Relaxed structures from a DFT study of these cases, among others:
- the reaction HCl(g) → HCl(surface, split or whole) on initially bare Si(111), with adatoms and rest atoms (2×2), after adsorbing 0.7 HCl per nm²
- the removal of one surface atom as SiCl(g) on initially bare Si(111), with adatoms and rest atoms (2×2), after adsorbing 0.7 HCl per nm²
- the removal of one surface atom as Si(g) on bare Si(111), with adatoms and rest atoms (2×2)
- the reaction HCl(g) → HCl(surface, split or whole) on initially bare Si(111), with adatoms and rest atoms (2×2), after adsorbing 2.0 HCl per nm²
- the removal of one surface atom as SiCl(g) on initially bare Si(111), with adatoms and rest atoms (2×2), after adsorbing 2.0 HCl per nm²
- the reaction HCl(g) → HCl(surface, split or whole) on initially bare Si(111), with adatoms and rest atoms (2×2), after adsorbing 3.9 HCl per nm²
- the removal of one surface atom as SiCl(g) on initially bare Si(111), with adatoms and rest atoms (2×2), after adsorbing 3.9 HCl per nm²
- the removal of one surface atom as SiCl2(g) on initially bare Si(111), with adatoms and rest atoms (2×2), after adsorbing 3.9 HCl per nm²

They can include metastable forms and reference structures, such as a clean host or a free molecule. Learned potentials proposed many of the starting structures, and made any amorphous part.

The surface at one coverage (ClH13Si75), relaxed in r2SCAN+rVV10 with the first 36 atoms held:
89
Lattice="13.3149 0 0 -6.6574 11.531 0 0 0 29" pbc="T T F"
H 2.221 0.004 2
H 8.894 0.004 2.002
H 5.542 1.939 2.002
H 12.199 1.91 2.002
H 2.236 3.848 2.002
H 8.879 3.847 2
H -1.115 5.782 2.002
H 5.541 5.754 2.002
H -4.421 7.691 2.002
H 2.221 7.691 2
H -1.116 9.598 2.002
H 5.543 9.626 2.002
Si 2.219 0 3.497
Si 8.877 0 3.497
Si -1.11 1.922 3.497
Si 5.548 1.922 3.497
Si 2.219 3.844 3.497
Si 8.877 3.844 3.497
Si -1.11 5.766 3.497
Si 5.548 5.766 3.497
Si -4.438 7.687 3.497
Si 2.219 7.687 3.497
Si -1.11 9.609 3.497
Si 5.548 9.609 3.497
Si 0 0 4.282
Si 6.657 0 4.282
Si 3.329 1.922 4.282
Si 9.986 1.922 4.282
Si 0 3.844 4.282
Si 6.657 3.844 4.282
Si -3.329 5.766 4.282
Si 3.329 5.766 4.282
Si 0 7.687 4.282
Si 6.657 7.687 4.282
Si -3.329 9.609 4.282
Si 3.329 9.609 4.282
Si 3.413 1.923 6.631
Si -0.028 3.905 6.626
Si 3.307 5.711 6.621
Si 9.952 5.717 6.623
Si 0.058 7.689 6.62
Si 6.716 7.685 6.621
Si -3.351 9.666 6.622
Si 3.296 9.657 6.621
Si 6.632 11.471 6.623
Si 6.651 0.002 6.669
Si 9.983 1.924 6.666
Si 6.653 3.844 6.67
Si 1.122 1.923 7.064
Si -2.22 7.687 7.101
Si 4.438 7.688 7.101
Si 11.099 0.006 7.485
Si 7.764 1.921 7.476
Si -2.217 3.84 7.496
Si 4.443 3.853 7.531
Si 1.118 5.774 7.516
Si 7.759 5.764 7.511
Si -5.54 9.602 7.516
Si 1.101 9.612 7.503
Si -2.215 11.524 7.533
Si 1.089 1.923 9.338
Si -2.198 7.727 9.365
Si 4.459 7.652 9.364
Si 7.655 1.93 9.839
Si 4.468 0.091 9.942
Si 4.47 3.759 9.94
Si -2.197 3.913 9.895
Si 1.11 5.785 9.937
Si 7.787 5.819 9.913
Si 1.125 9.551 9.904
Si 7.765 9.593 9.937
Si 4.472 11.466 9.882
Si 2.143 0.133 10.462
Si -0.971 1.925 10.487
Si 2.145 3.713 10.461
Si 5.458 5.888 10.528
Si -1.183 5.972 10.54
Si -4.223 7.713 10.537
Si 2.437 7.664 10.539
Si 5.472 9.405 10.542
Si -1.201 9.493 10.53
Si 8.858 0.03 10.571
Si 8.855 3.816 10.609
Si 5.573 1.925 10.993
Si 1.115 1.923 11.768
Si -2.198 7.728 11.969
Si 4.457 7.654 11.972
H 8.865 3.81 12.103
Cl 8.906 0.036 12.66

The surface at one coverage (Cl3H15Si75), relaxed in r2SCAN+rVV10 with the first 36 atoms held:
93
Lattice="13.3149 0 0 -6.6574 11.531 0 0 0 29" pbc="T T F"
H 2.221 0.004 2
H 8.894 0.004 2.002
H 5.542 1.939 2.002
H 12.199 1.91 2.002
H 2.236 3.848 2.002
H 8.879 3.847 2
H -1.115 5.782 2.002
H 5.541 5.754 2.002
H -4.421 7.691 2.002
H 2.221 7.691 2
H -1.116 9.598 2.002
H 5.543 9.626 2.002
Si 2.219 0 3.497
Si 8.877 0 3.497
Si -1.11 1.922 3.497
Si 5.548 1.922 3.497
Si 2.219 3.844 3.497
Si 8.877 3.844 3.497
Si -1.11 5.766 3.497
Si 5.548 5.766 3.497
Si -4.438 7.687 3.497
Si 2.219 7.687 3.497
Si -1.11 9.609 3.497
Si 5.548 9.609 3.497
Si 0 0 4.282
Si 6.657 0 4.282
Si 3.329 1.922 4.282
Si 9.986 1.922 4.282
Si 0 3.844 4.282
Si 6.657 3.844 4.282
Si -3.329 5.766 4.282
Si 3.329 5.766 4.282
Si 0 7.687 4.282
Si 6.657 7.687 4.282
Si -3.329 9.609 4.282
Si 3.329 9.609 4.282
Si 0.059 0.001 6.623
Si 3.3 1.872 6.623
Si 9.957 1.973 6.623
Si 6.716 3.844 6.623
Si 9.957 5.716 6.623
Si 3.3 5.817 6.623
Si 0.059 7.688 6.623
Si 3.3 9.56 6.623
Si -3.357 9.66 6.623
Si 6.658 0.001 6.669
Si 0 3.845 6.669
Si 6.658 7.688 6.669
Si 11.096 0.001 7.088
Si 4.439 3.844 7.088
Si -2.219 7.688 7.088
Si 4.453 0.001 7.515
Si 1.103 1.935 7.515
Si 7.76 1.91 7.515
Si -2.204 3.845 7.515
Si 1.103 5.754 7.515
Si 7.76 5.779 7.515
Si 4.453 7.688 7.515
Si 1.103 9.623 7.515
Si 7.76 9.598 7.515
Si 11.096 0.001 9.316
Si 4.439 3.845 9.316
Si -2.219 7.688 9.316
Si 4.436 0.001 9.923
Si 1.111 1.92 9.923
Si 7.769 1.925 9.923
Si 11.093 3.845 9.923
Si 1.111 5.769 9.923
Si 7.769 5.764 9.923
Si 4.436 7.688 9.923
Si -5.546 9.612 9.923
Si 1.111 9.607 9.923
Si 2.22 0.001 10.649
Si 9.08 0.001 10.55
Si 12.104 1.747 10.55
Si 5.447 2.098 10.55
Si 2.422 3.845 10.55
Si 8.877 3.844 10.649
Si 5.447 5.591 10.55
Si -1.211 5.942 10.55
Si -4.235 7.688 10.55
Si 2.22 7.688 10.649
Si -1.21 9.435 10.55
Si 5.447 9.786 10.55
Si 11.096 0.001 11.964
Si 4.438 3.845 11.964
Si -2.219 7.688 11.964
H 2.22 0.001 12.143
H 8.877 3.844 12.143
H 2.22 7.688 12.143
Cl 11.096 0.002 14.034
Cl 4.438 3.845 14.034
Cl -2.219 7.689 14.034

The surface at one coverage (Cl3H15Si75), relaxed in r2SCAN+rVV10 with the first 36 atoms held:
93
Lattice="13.3149 0 0 -6.6574 11.531 0 0 0 29" pbc="T T F"
H 2.221 0.004 2
H 8.894 0.004 2.002
H 5.542 1.939 2.002
H 12.199 1.91 2.002
H 2.236 3.848 2.002
H 8.879 3.847 2
H -1.115 5.782 2.002
H 5.541 5.754 2.002
H -4.421 7.691 2.002
H 2.221 7.691 2
H -1.116 9.598 2.002
H 5.543 9.626 2.002
Si 2.219 0 3.497
Si 8.877 0 3.497
Si -1.11 1.922 3.497
Si 5.548 1.922 3.497
Si 2.219 3.844 3.497
Si 8.877 3.844 3.497
Si -1.11 5.766 3.497
Si 5.548 5.766 3.497
Si -4.438 7.687 3.497
Si 2.219 7.687 3.497
Si -1.11 9.609 3.497
Si 5.548 9.609 3.497
Si 0 0 4.282
Si 6.657 0 4.282
Si 3.329 1.922 4.282
Si 9.986 1.922 4.282
Si 0 3.844 4.282
Si 6.657 3.844 4.282
Si -3.329 5.766 4.282
Si 3.329 5.766 4.282
Si 0 7.687 4.282
Si 6.657 7.687 4.282
Si -3.329 9.609 4.282
Si 3.329 9.609 4.282
Si 3.393 1.923 6.623
Si -0.025 3.9 6.62
Si 3.293 5.716 6.619
Si 9.955 5.711 6.623
Si 0.062 7.682 6.62
Si 6.719 7.694 6.62
Si -3.364 9.66 6.619
Si 3.298 9.665 6.623
Si 6.633 11.476 6.62
Si 10.001 1.923 6.678
Si 6.651 3.857 6.678
Si -0.007 11.519 6.678
Si 1.111 1.923 7.081
Si -2.219 7.687 7.081
Si 4.438 7.689 7.081
Si 11.109 0.001 7.522
Si 7.768 1.923 7.452
Si -2.207 3.845 7.522
Si 4.432 3.855 7.522
Si 1.11 5.767 7.543
Si 7.762 5.777 7.522
Si -5.547 9.61 7.543
Si 1.105 9.599 7.522
Si -2.225 11.522 7.522
Si 1.084 1.923 9.31
Si -2.207 7.71 9.31
Si 4.451 7.667 9.31
Si 7.767 1.922 9.81
Si -2.166 3.896 9.934
Si 4.368 3.865 9.934
Si 7.785 5.838 9.934
Si 1.128 9.539 9.934
Si -2.29 11.512 9.934
Si 4.491 11.48 9.934
Si 1.11 5.766 9.983
Si -5.548 9.61 9.983
Si 8.876 0.002 10.625
Si 2.061 0.198 10.557
Si -0.899 1.923 10.557
Si 5.55 1.923 10.625
Si 2.062 3.647 10.558
Si 8.876 3.843 10.624
Si 5.443 5.949 10.557
Si -1.201 6.002 10.558
Si 2.469 7.65 10.558
Si -4.188 7.726 10.558
Si -1.215 9.428 10.557
Si 5.457 9.375 10.558
Si 1.087 1.922 11.968
Si -2.207 7.708 11.968
Si 4.45 7.668 11.968
H 8.845 0.056 12.119
H 5.612 1.923 12.119
H 8.845 3.789 12.118
Cl 1.088 1.922 14.037
Cl -2.206 7.709 14.037
Cl 4.451 7.667 14.037

The surface at one coverage (Cl6H18Si75), relaxed in r2SCAN+rVV10 with the first 36 atoms held:
99
Lattice="13.3149 0 0 -6.6574 11.531 0 0 0 29" pbc="T T F"
H 2.221 0.004 2
H 8.894 0.004 2.002
H 5.542 1.939 2.002
H 12.199 1.91 2.002
H 2.236 3.848 2.002
H 8.879 3.847 2
H -1.115 5.782 2.002
H 5.541 5.754 2.002
H -4.421 7.691 2.002
H 2.221 7.691 2
H -1.116 9.598 2.002
H 5.543 9.626 2.002
Si 2.219 0 3.497
Si 8.877 0 3.497
Si -1.11 1.922 3.497
Si 5.548 1.922 3.497
Si 2.219 3.844 3.497
Si 8.877 3.844 3.497
Si -1.11 5.766 3.497
Si 5.548 5.766 3.497
Si -4.438 7.687 3.497
Si 2.219 7.687 3.497
Si -1.11 9.609 3.497
Si 5.548 9.609 3.497
Si 0 0 4.282
Si 6.657 0 4.282
Si 3.329 1.922 4.282
Si 9.986 1.922 4.282
Si 0 3.844 4.282
Si 6.657 3.844 4.282
Si -3.329 5.766 4.282
Si 3.329 5.766 4.282
Si 0 7.687 4.282
Si 6.657 7.687 4.282
Si -3.329 9.609 4.282
Si 3.329 9.609 4.282
Si 3.332 1.924 6.634
Si 10.003 1.925 6.62
Si -0.004 3.845 6.637
Si 6.652 3.857 6.616
Si -3.329 5.767 6.634
Si 3.329 5.764 6.634
Si 0.003 7.69 6.634
Si 6.659 7.686 6.638
Si -3.327 9.611 6.635
Si 3.328 9.613 6.636
Si -0.007 11.519 6.615
Si 6.657 11.53 6.639
Si 7.768 1.922 7.316
Si 4.44 0.003 7.425
Si 11.095 0.002 7.435
Si 1.112 1.923 7.422
Si 4.441 3.844 7.427
Si 11.092 3.847 7.435
Si 1.111 5.766 7.421
Si 7.768 5.763 7.431
Si -2.217 7.688 7.42
Si 4.436 7.689 7.421
Si -5.546 9.608 7.429
Si 1.111 9.613 7.429
Si 7.763 1.92 9.617
Si 4.463 0.004 9.782
Si 11.074 0.011 9.801
Si 1.116 1.923 9.783
Si 4.464 3.843 9.786
Si 11.076 3.848 9.798
Si 7.757 5.74 9.791
Si 1.099 5.766 9.778
Si -2.207 7.685 9.773
Si 4.438 7.682 9.779
Si -5.546 9.605 9.794
Si 1.098 9.636 9.788
Si 2.243 0 10.535
Si -1.109 1.932 10.54
Si 5.596 1.922 10.542
Si 2.24 3.851 10.528
Si 2.206 7.704 10.522
Si 8.884 7.662 10.525
Si 5.536 9.614 10.539
Si 8.841 0.049 10.556
Si 8.843 3.791 10.551
Si -1.115 5.762 10.568
Si 5.545 5.771 10.575
Si -1.115 9.606 10.566
H -1.11 5.777 12.06
H 5.539 5.777 12.066
H -1.119 9.598 12.058
Cl 2.324 -0.001 12.611
Cl -1.09 1.974 12.619
Cl 2.294 3.869 12.606
Cl 8.924 7.584 12.605
Cl 2.155 7.737 12.602
Cl 5.512 9.597 12.615
Si 8.424 0.747 12.738
Si 6.383 1.921 12.73
Si 8.423 3.094 12.733
H 8.859 0.007 13.947
H 5.505 1.924 13.926
H 8.858 3.836 13.942

The surface at one coverage (Cl6H18Si75), relaxed in r2SCAN+rVV10 with the first 36 atoms held:
99
Lattice="13.3149 0 0 -6.6574 11.531 0 0 0 29" pbc="T T F"
H 2.221 0.004 2
H 8.894 0.004 2.002
H 5.542 1.939 2.002
H 12.199 1.91 2.002
H 2.236 3.848 2.002
H 8.879 3.847 2
H -1.115 5.782 2.002
H 5.541 5.754 2.002
H -4.421 7.691 2.002
H 2.221 7.691 2
H -1.116 9.598 2.002
H 5.543 9.626 2.002
Si 2.219 0 3.497
Si 8.877 0 3.497
Si -1.11 1.922 3.497
Si 5.548 1.922 3.497
Si 2.219 3.844 3.497
Si 8.877 3.844 3.497
Si -1.11 5.766 3.497
Si 5.548 5.766 3.497
Si -4.438 7.687 3.497
Si 2.219 7.687 3.497
Si -1.11 9.609 3.497
Si 5.548 9.609 3.497
Si 0 0 4.282
Si 6.657 0 4.282
Si 3.329 1.922 4.282
Si 9.986 1.922 4.282
Si 0 3.844 4.282
Si 6.657 3.844 4.282
Si -3.329 5.766 4.282
Si 3.329 5.766 4.282
Si 0 7.687 4.282
Si 6.657 7.687 4.282
Si -3.329 9.609 4.282
Si 3.329 9.609 4.282
Si 3.337 1.926 6.621
Si -0.031 3.819 6.601
Si 6.663 3.837 6.636
Si -3.329 5.768 6.64
Si 3.369 5.775 6.61
Si -0.005 7.71 6.605
Si -3.335 9.613 6.631
Si 0.01 11.525 6.638
Si 6.646 11.511 6.629
Si 10.003 1.938 6.659
Si 6.629 7.685 6.658
Si 3.335 9.622 6.662
Si 1.12 5.751 7.197
Si 4.441 0.004 7.405
Si 1.107 1.905 7.351
Si 7.777 1.916 7.428
Si 4.443 3.844 7.425
Si 7.761 5.767 7.423
Si -2.218 7.695 7.406
Si 1.116 9.603 7.45
Si 7.763 9.598 7.434
Si 11.105 0.019 7.486
Si -2.215 3.872 7.493
Si 4.406 7.695 7.51
Si 1.123 5.706 9.458
Si 1.1 1.917 9.675
Si 4.441 0.024 9.753
Si 7.781 1.909 9.782
Si 4.442 3.84 9.786
Si 7.774 5.746 9.78
Si -2.173 7.713 9.755
Si 1.09 9.544 9.82
Si 7.752 9.578 9.798
Si 11.136 0.03 9.877
Si -2.169 3.91 9.885
Si 4.341 7.673 9.919
Si 2.186 3.842 10.433
Si 2.207 0.012 10.468
Si -0.954 5.864 10.523
Si -4.396 7.661 10.522
Si 2.223 11.493 10.548
Si 5.557 1.927 10.558
Si -1.039 1.986 10.638
Si 8.887 3.834 10.585
Si 5.545 5.761 10.553
Si 2.034 7.516 10.612
Si -1.132 9.65 10.556
Si 5.536 9.592 10.627
H 5.546 1.908 12.05
H -1.16 9.642 12.047
H 8.777 3.837 12.07
H 5.594 9.618 12.118
Si 0.621 6.367 12.278
Cl 2.216 0.151 12.556
Si 1.408 4.159 12.621
Cl 5.539 5.663 12.636
Cl -4.333 7.634 12.6
Cl 2.189 11.526 12.633
Si -0.459 2.676 12.845
Cl -2.03 3.758 13.671
H 2.394 3.985 13.722
H -0.171 1.576 13.794
Cl 0.041 7.356 13.993

The surface at one coverage (Cl9H21Si75), relaxed in r2SCAN+rVV10 with the first 36 atoms held:
105
Lattice="13.3149 0 0 -6.6574 11.531 0 0 0 29" pbc="T T F"
H 2.221 0.004 2
H 8.894 0.004 2.002
H 5.542 1.939 2.002
H 12.199 1.91 2.002
H 2.236 3.848 2.002
H 8.879 3.847 2
H -1.115 5.782 2.002
H 5.541 5.754 2.002
H -4.421 7.691 2.002
H 2.221 7.691 2
H -1.116 9.598 2.002
H 5.543 9.626 2.002
Si 2.219 0 3.497
Si 8.877 0 3.497
Si -1.11 1.922 3.497
Si 5.548 1.922 3.497
Si 2.219 3.844 3.497
Si 8.877 3.844 3.497
Si -1.11 5.766 3.497
Si 5.548 5.766 3.497
Si -4.438 7.687 3.497
Si 2.219 7.687 3.497
Si -1.11 9.609 3.497
Si 5.548 9.609 3.497
Si 0 0 4.282
Si 6.657 0 4.282
Si 3.329 1.922 4.282
Si 9.986 1.922 4.282
Si 0 3.844 4.282
Si 6.657 3.844 4.282
Si -3.329 5.766 4.282
Si 3.329 5.766 4.282
Si 0 7.687 4.282
Si 6.657 7.687 4.282
Si -3.329 9.609 4.282
Si 3.329 9.609 4.282
Si 6.659 0.002 6.635
Si 13.311 0.002 6.629
Si 3.333 1.929 6.629
Si 9.99 1.919 6.629
Si 0.001 3.846 6.635
Si 6.653 3.846 6.629
Si -3.325 5.772 6.629
Si 3.333 5.763 6.629
Si -0.004 7.689 6.629
Si 6.659 7.689 6.635
Si -3.325 9.606 6.629
Si 3.333 9.616 6.629
Si 4.433 0.002 7.409
Si 11.097 0.002 7.438
Si 1.114 1.918 7.409
Si 7.771 1.93 7.409
Si 4.44 3.846 7.438
Si 11.09 3.846 7.409
Si 1.114 5.773 7.409
Si 7.772 5.762 7.409
Si -2.218 7.689 7.438
Si 4.433 7.689 7.408
Si -5.543 9.617 7.409
Si 1.114 9.606 7.409
Si 4.444 0.003 9.757
Si 11.098 0.003 9.8
Si 1.11 1.927 9.757
Si 7.767 1.922 9.757
Si -2.214 3.846 9.756
Si 4.441 3.846 9.8
Si 1.11 5.765 9.757
Si 7.768 5.771 9.757
Si -2.217 7.69 9.8
Si 4.444 7.69 9.756
Si -5.547 9.609 9.757
Si 1.11 9.615 9.757
Si 2.222 0.003 10.533
Si 8.867 0.003 10.528
Si -1.101 1.935 10.528
Si 5.556 1.914 10.528
Si 2.21 3.847 10.529
Si 8.879 3.846 10.532
Si -1.101 5.757 10.528
Si 5.556 5.779 10.528
Si 2.222 7.69 10.532
Si 8.867 7.69 10.529
Si -1.101 9.622 10.528
Si 5.556 9.601 10.528
H 8.795 0.002 12.012
H 5.592 1.851 12.013
H -1.065 1.998 12.013
H 2.138 3.847 12.013
H -1.065 5.694 12.012
H 5.592 5.842 12.012
H 8.795 7.69 12.013
H 5.591 9.538 12.013
H -1.065 9.685 12.013
Si 2.221 0.002 12.882
Si 8.879 3.846 12.882
Si 2.221 7.69 12.882
Cl 0.321 0 13.646
Cl 3.169 1.649 13.648
Cl 9.828 2.201 13.648
Cl 6.979 3.847 13.646
Cl 9.829 5.491 13.648
Cl 3.173 6.046 13.648
Cl 0.321 7.687 13.646
Cl 3.168 9.336 13.648
Cl -3.484 9.89 13.648

The surface at one coverage (Cl12H24Si75), relaxed in r2SCAN+rVV10 with the first 36 atoms held:
111
Lattice="13.3149 0 0 -6.6574 11.531 0 0 0 29" pbc="T T F"
H 2.221 0.004 2
H 8.894 0.004 2.002
H 5.542 1.939 2.002
H 12.199 1.91 2.002
H 2.236 3.848 2.002
H 8.879 3.847 2
H -1.115 5.782 2.002
H 5.541 5.754 2.002
H -4.421 7.691 2.002
H 2.221 7.691 2
H -1.116 9.598 2.002
H 5.543 9.626 2.002
Si 2.219 0 3.497
Si 8.877 0 3.497
Si -1.11 1.922 3.497
Si 5.548 1.922 3.497
Si 2.219 3.844 3.497
Si 8.877 3.844 3.497
Si -1.11 5.766 3.497
Si 5.548 5.766 3.497
Si -4.438 7.687 3.497
Si 2.219 7.687 3.497
Si -1.11 9.609 3.497
Si 5.548 9.609 3.497
Si 0 0 4.282
Si 6.657 0 4.282
Si 3.329 1.922 4.282
Si 9.986 1.922 4.282
Si 0 3.844 4.282
Si 6.657 3.844 4.282
Si -3.329 5.766 4.282
Si 3.329 5.766 4.282
Si 0 7.687 4.282
Si 6.657 7.687 4.282
Si -3.329 9.609 4.282
Si 3.329 9.609 4.282
Si 3.33 1.914 6.621
Si 0.008 3.841 6.615
Si 6.659 3.84 6.631
Si 3.341 5.763 6.641
Si 9.967 5.768 6.614
Si 0.005 7.693 6.632
Si 6.663 7.697 6.642
Si -3.342 9.601 6.632
Si 3.333 9.621 6.627
Si -6.656 11.526 6.636
Si 0.013 11.527 6.63
Si 9.973 1.918 6.651
Si 11.107 0.004 7.445
Si 1.114 1.918 7.401
Si 4.445 3.819 7.415
Si -2.215 3.859 7.366
Si 1.111 5.761 7.395
Si 7.753 5.764 7.43
Si -2.226 7.677 7.388
Si 4.442 7.708 7.415
Si 1.124 9.613 7.429
Si -2.212 11.519 7.375
Si 7.742 1.918 7.455
Si -5.546 9.618 7.466
H -2.2 11.521 8.875
Si 1.135 1.954 9.743
Si -2.221 3.882 9.696
Si 1.111 5.775 9.735
Si -2.306 7.632 9.72
Si 11.135 0.033 9.815
Si 7.722 1.901 9.824
Si 4.42 3.841 9.761
Si 7.719 5.744 9.785
Si 4.437 7.742 9.763
Si -5.498 9.628 9.84
Si 1.214 9.652 9.778
H -1.72 8.895 10.219
H -0.172 9.771 10.283
Si -1.091 2.001 10.468
Si 8.896 3.834 10.487
Si 2.217 3.865 10.527
Si -1.104 5.786 10.519
Si 5.479 5.787 10.477
Si 8.838 7.639 10.55
Si 2.217 7.675 10.519
Si 8.929 0.037 10.577
Si 5.577 9.637 10.623
Si 2.046 0.076 10.807
Si 5.626 2.186 10.949
H -1.613 10.615 11.374
Si 4.271 0.327 11.624
H 2.252 3.82 12.015
H 9.047 3.818 11.964
H 5.345 5.762 11.955
H 2.195 7.539 11.995
H 8.916 7.601 12.031
H 8.912 0.024 12.063
H 1.269 0.127 12.08
Cl -1.176 2.243 12.531
H 7.055 4.516 12.758
Si -1.027 6.142 12.84
Si 6.356 3.234 12.947
Si 5.43 9.43 12.989
Cl -0.662 8.152 13.085
Cl 6.383 7.709 13.574
Cl 3.469 9.291 13.566
Cl 0.48 5.18 13.826
Cl -2.791 5.7 13.774
Si 3.709 0.032 13.895
Cl 7.703 2.017 13.906
Cl -3.801 9.693 13.908
Cl 6.208 10.917 14.128
Cl 4.773 3.654 14.177
Cl 2.308 1.351 14.584
Cl -1.404 11.497 15.22

The surface at one coverage (Cl12H24Si75), relaxed in r2SCAN+rVV10 with the first 36 atoms held:
111
Lattice="13.3149 0 0 -6.6574 11.531 0 0 0 29" pbc="T T F"
H 2.221 0.004 2
H 8.894 0.004 2.002
H 5.542 1.939 2.002
H 12.199 1.91 2.002
H 2.236 3.848 2.002
H 8.879 3.847 2
H -1.115 5.782 2.002
H 5.541 5.754 2.002
H -4.421 7.691 2.002
H 2.221 7.691 2
H -1.116 9.598 2.002
H 5.543 9.626 2.002
Si 2.219 0 3.497
Si 8.877 0 3.497
Si -1.11 1.922 3.497
Si 5.548 1.922 3.497
Si 2.219 3.844 3.497
Si 8.877 3.844 3.497
Si -1.11 5.766 3.497
Si 5.548 5.766 3.497
Si -4.438 7.687 3.497
Si 2.219 7.687 3.497
Si -1.11 9.609 3.497
Si 5.548 9.609 3.497
Si 0 0 4.282
Si 6.657 0 4.282
Si 3.329 1.922 4.282
Si 9.986 1.922 4.282
Si 0 3.844 4.282
Si 6.657 3.844 4.282
Si -3.329 5.766 4.282
Si 3.329 5.766 4.282
Si 0 7.687 4.282
Si 6.657 7.687 4.282
Si -3.329 9.609 4.282
Si 3.329 9.609 4.282
Si 0.015 0.004 6.63
Si 6.664 0.005 6.633
Si 3.317 1.912 6.631
Si 9.989 1.918 6.625
Si 0.001 3.844 6.631
Si 6.659 3.836 6.645
Si 3.324 5.77 6.622
Si 9.98 5.761 6.622
Si 0.009 7.704 6.647
Si 6.658 7.691 6.638
Si -3.317 9.619 6.622
Si 3.333 9.595 6.629
Si 4.449 0.006 7.43
Si 1.101 1.925 7.446
Si 7.784 1.911 7.434
Si 4.417 3.841 7.388
Si 11.092 3.842 7.399
Si 1.106 5.767 7.416
Si 7.765 5.768 7.421
Si -2.229 7.684 7.391
Si 4.439 7.675 7.435
Si -5.53 9.615 7.403
Si 1.131 9.635 7.445
Si 4.447 11.519 7.375
H 4.442 11.505 8.875
Si 4.371 3.843 9.726
Si 11.049 3.841 9.739
Si -2.242 7.699 9.733
Si -5.452 9.67 9.741
Si 4.481 0.026 9.784
Si 1.071 1.904 9.807
Si 7.77 1.947 9.789
Si 1.069 5.756 9.767
Si 7.753 5.782 9.778
Si 4.346 7.615 9.791
Si 1.163 9.65 9.807
H 6.474 9.788 10.24
H 4.966 8.85 10.323
Si 5.547 1.986 10.492
Si 5.522 5.719 10.503
Si -1.155 5.77 10.472
Si -1.09 9.592 10.486
Si 2.281 0.036 10.55
Si 2.172 3.851 10.6
Si 8.86 3.867 10.554
Si -4.452 7.711 10.555
Si 2.153 7.667 10.56
Si -1.089 2.1 10.768
Si 8.618 0.068 10.952
H 4.933 10.555 11.465
Si 10.9 0.328 11.646
H 5.574 2.082 11.973
H -0.747 2.808 12.034
H 8.9 3.831 12.042
H 2.173 7.681 12.044
H -1.099 9.467 11.964
H -4.381 11.525 12.036
Cl 5.557 5.451 12.56
Cl -1.14 5.846 12.552
H -0.749 11.525 12.81
Si 8.65 7.896 12.89
Si 2.041 3.797 12.972
Si 0.715 11.497 12.963
Cl 6.775 8.651 13.234
H 0.705 3.371 13.415
Cl 3.377 2.409 13.696
Cl -3.324 9.221 13.688
Cl 0.168 0.573 13.935
Si 11.438 0.795 13.902
Cl 2.38 5.59 13.902
Cl 8.831 6.146 13.919
Cl 1.136 9.74 13.937
Cl 7.825 1.579 14.144
Cl 11.055 2.72 14.48
Cl 4.051 11.048 15.307
